DFT results

formula, case, functional, remark, Ga 2p BE shift vs. mean Ga BE of the defect-free film [eV]
"InGaZnO4 (amorphous, low density, 5.53 g/cm³)", "Ga atom (with a share of the trapped electrons; neighbours O at 1.89, 1.91 and 1.94 Å; nearest metal Zn at 2.55 Å; 1.39 Å from the defect) at an O vacancy (charge 0; the missing O was bonded to 2 In, 1 Ga and 1 Zn; nearest metals Ga at 1.4 Å, Zn at 1.6 Å, In at 2.5 Å, In at 2.9 Å and Ga at 3.1 Å)", HSE06 ΔSCF on r²SCAN geometries, not checked against measurements; a learned potential made the glass, -0.32